Within r2SCAN meta-GGA, a (111) thin film of copper (~8 Å thick) is found to have a DOS within ~0.2 eV of EF of 0.327 states/eV per atom.
Within r2SCAN meta-GGA, IrPtSi2 (P21/m) is found to have a DOS within ~0.2 eV of EF of 0.125 states/eV per atom.